Calculated properties

C<sub>7</sub>H<sub>4</sub>N<sub>2</sub>O<sub>2</sub>Se (P2<sub>1</sub>, no. 4) by r2SCAN+rVV10 shifted to the HSE06 gap -> refractive index at long wavelengths 1.95, electronic permittivity 3.80, refractive index at 589 nm 2.08, birefringence at long wavelengths 0.448, birefringence at 589 nm 0.508, Abbe number 7.0
Ga<sub>4</sub>SnSe<sub>7</sub> (Pc, no. 7) by r2SCAN+rVV10 shifted to the HSE06 gap -> refractive index at long wavelengths 2.64, electronic permittivity 6.95, refractive index at 589 nm 2.85, birefringence at long wavelengths 0.067, birefringence at 589 nm 0.099, onset of direct absorption at 1 per μm 2.79 eV
BeZnSi<sub>2</sub>As<sub>4</sub> (I-4, no. 82) by r2SCAN shifted to the HSE06 gap -> refractive index at long wavelengths 3.15, electronic permittivity 9.90, refractive index at 589 nm 3.54, birefringence at long wavelengths 0.022, birefringence at 589 nm 0.046, onset of direct absorption at 1 per μm 2.54 eV
Sr<sub>3</sub>MnTa<sub>2</sub>O<sub>9</sub> (P-3m1, no. 164) by r2SCAN+U shifted to the HSE06 gap -> refractive index at long wavelengths 2.02, electronic permittivity 4.07, refractive index at 589 nm 2.06, birefringence at long wavelengths 0.014, birefringence at 589 nm 0.013, Abbe number 31
C<sub>5</sub>H<sub>5</sub>NCl<sub>2</sub> (P2<sub>1</sub>/m, no. 11) by r2SCAN+rVV10 shifted to the HSE06 gap -> refractive index at long wavelengths 1.80, electronic permittivity 3.24, refractive index at 589 nm 1.85, birefringence at long wavelengths 0.436, birefringence at 589 nm 0.481, Abbe number 22
C10H16N4O8P2 (P-1) by r2SCAN+rVV10 shifted to the HSE06 gap -> refractive index at long wavelengths 1.80, electronic permittivity 3.24, refractive index at 589 nm 1.91, birefringence at long wavelengths 0.529, birefringence at 589 nm 0.752, onset of direct absorption at 1 per μm 2.94 eV
SrSiN<sub>2</sub> (P2<sub>1</sub>/c, no. 14) by r2SCAN shifted to the HSE06 gap -> refractive index at long wavelengths 2.07, electronic permittivity 4.28, refractive index at 589 nm 2.12, birefringence at long wavelengths 0.015, birefringence at 589 nm 0.016, Abbe number 31
CuPt-ordered InGaP2 (R3m) by r2SCAN shifted to the HSE06 gap -> refractive index at long wavelengths 3.02, electronic permittivity 9.09, refractive index at 589 nm 3.36, birefringence at long wavelengths 0.017, birefringence at 589 nm 0.050, onset of direct absorption at 1 per μm 1.66 eV
Rb2YBiO4 (P2/m) by r2SCAN shifted to the HSE06 gap + SOC -> refractive index at long wavelengths 2.09, electronic permittivity 4.38, refractive index at 589 nm 2.19, birefringence at long wavelengths 0.151, birefringence at 589 nm 0.167, Abbe number 14
AgReF<sub>6</sub> (R-3, no. 148) by r2SCAN shifted to the HSE06 gap -> refractive index at long wavelengths 1.76, electronic permittivity 3.10, refractive index at 589 nm 1.06, birefringence at long wavelengths 0.202, birefringence at 589 nm 0.586, onset of direct absorption at 1 per μm 1.78 eV
Ba<sub>2</sub>Ge<sub>2</sub>Se<sub>5</sub> (Pnma, no. 62) by r2SCAN+rVV10 shifted to the HSE06 gap -> refractive index at long wavelengths 2.59, electronic permittivity 6.73, refractive index at 589 nm 3.09, birefringence at long wavelengths 0.043, birefringence at 589 nm 0.340, onset of direct absorption at 1 per μm 2.08 eV
Ra<sub>3</sub>Am<sub>2</sub>O<sub>5</sub>Te (Pmmm, no. 47) by r2SCAN shifted to the HSE06 gap -> refractive index at long wavelengths 2.10, electronic permittivity 4.42, refractive index at 589 nm 2.17, birefringence at long wavelengths 0.060, birefringence at 589 nm 0.076, onset of direct absorption at 1 per μm 3.09 eV
InNbO3 (R-3) by r2SCAN shifted to the HSE06 gap -> refractive index at long wavelengths 2.37, electronic permittivity 5.62, refractive index at 589 nm 2.69, birefringence at long wavelengths 0.125, birefringence at 589 nm 0.167, onset of direct absorption at 1 per μm 2.21 eV
C<sub>9</sub>H<sub>15</sub>NO<sub>3</sub> (P2<sub>1</sub>, no. 4) by r2SCAN+rVV10 shifted to the HSE06 gap -> refractive index at long wavelengths 1.58, electronic permittivity 2.49, refractive index at 589 nm 1.59, birefringence at long wavelengths 0.073, birefringence at 589 nm 0.080, Abbe number 63
C7H14AgF3O3S4Si (P21) by r2SCAN+rVV10 shifted to the HSE06 gap -> refractive index at long wavelengths 1.71, electronic permittivity 2.93, refractive index at 589 nm 1.74, birefringence at long wavelengths 0.039, birefringence at 589 nm 0.043, Abbe number 40
vacancy-ordered double perovskite Rb2PdBr6 (Fm-3m) by r2SCAN+rVV10 shifted to the HSE06 gap -> refractive index at long wavelengths 2.33, electronic permittivity 5.44, refractive index at 589 nm 3.14, onset of direct absorption at 1 per μm 1.92 eV, calculated onset above band gap 0.63 eV, onset of direct absorption at 10 per μm 2.14 eV
C<sub>6</sub>H<sub>18</sub>Cl<sub>4</sub>P<sub>2</sub>Re (P2<sub>1</sub>/c, no. 14) by r2SCAN+rVV10 shifted to the HSE06 gap -> refractive index at long wavelengths 1.81, electronic permittivity 3.27, refractive index at 589 nm 1.86, birefringence at long wavelengths 0.032, birefringence at 589 nm 0.046, Abbe number 16
Bi<sub>2</sub>Sn<sub>3</sub>S<sub>8</sub> (C2/m, no. 12) by r2SCAN+rVV10 shifted to the HSE06 gap -> refractive index at long wavelengths 3.21, electronic permittivity 10.3, refractive index at 589 nm 3.50, birefringence at long wavelengths 0.598, birefringence at 589 nm 0.502, onset of direct absorption at 1 per μm 1.06 eV
perovskite LaErO<sub>3</sub> by r2SCAN shifted to the HSE06 gap -> refractive index at long wavelengths 1.97, electronic permittivity 3.88, refractive index at 589 nm 2.00, birefringence at long wavelengths 0.046, birefringence at 589 nm 0.049, Abbe number 46
Rb3RuO3 (Cmcm) by r2SCAN shifted to the HSE06 gap -> refractive index at long wavelengths 1.84, electronic permittivity 3.39, refractive index at 589 nm 1.92, birefringence at long wavelengths 0.088, birefringence at 589 nm 0.124, onset of direct absorption at 1 per μm 2.51 eV
RbInMo<sub>2</sub>O<sub>8</sub> (Pnma, no. 62) by r2SCAN shifted to the HSE06 gap -> refractive index at long wavelengths 1.88, electronic permittivity 3.54, refractive index at 589 nm 1.92, birefringence at long wavelengths 0.037, birefringence at 589 nm 0.040, Abbe number 31
TlAuH<sub>2</sub>Cl<sub>8</sub> (P-1, no. 2) by r2SCAN+rVV10 shifted to the HSE06 gap -> refractive index at long wavelengths 1.92, electronic permittivity 3.70, refractive index at 589 nm 2.01, birefringence at long wavelengths 0.313, birefringence at 589 nm 0.377, Abbe number 13
CsRbSiO<sub>2</sub>S (C2/m, no. 12) by r2SCAN+rVV10 shifted to the HSE06 gap -> refractive index at long wavelengths 1.71, electronic permittivity 2.94, refractive index at 589 nm 1.74, birefringence at long wavelengths 0.094, birefringence at 589 nm 0.104, Abbe number 37
Li<sub>3</sub>BaTcN<sub>3</sub> (R-3, no. 148) by r2SCAN shifted to the HSE06 gap -> refractive index at long wavelengths 3.03, electronic permittivity 9.16, refractive index at 589 nm 3.02, birefringence at long wavelengths 0.146, birefringence at 589 nm 0.047, onset of direct absorption at 1 per μm 1.43 eV